Calculated properties

Compound & Space group & Functional & Modulus of rigidity (G) [GPa] & E-modulus [GPa] & experiment \\
\hline
KCu2NbSe4 & Ama2 & r2SCAN & 10 & 27 & - \\
monoclinic Ba3OSe2 & C2/c & r2SCAN+rVV10 & 17 & 44 & - \\
petedunnite (CaZnSi2O6) & C2/c & r2SCAN & 62 & 158 & - \\
PtCuIn4 & P4/mmm & r2SCAN & 34 & 90 & - \\
CaO & - & r2SCAN & 82 & 199 & shear modulus 74 GPa (rock salt, 273 K, Hill average of single-crystal constants, ultrasonic pulse), Young's modulus 200 GPa (ceramic) \\
orthorhombic Ru63Sn & Fmm2 & r2SCAN & 199 & 498 & - \\
orthorhombic HfNbC & Pmn21 & PBEsol & 102 & 263 & - \\
FeB-type HfSi & Pnma & r2SCAN & 103 & 255 & - \\
Sb2TeI & R-3m & r2SCAN+rVV10 & 13 & 32 & - \\
tetragonal MnNi15Al4 & P4/mmm & r2SCAN & 101 & 258 & - \\
RuCuGe24Si32P6 & P1 & r2SCAN & 53 & 131 & - \\
cubic Fe13Ir3 & Pm-3m & r2SCAN & 89 & 233 & - \\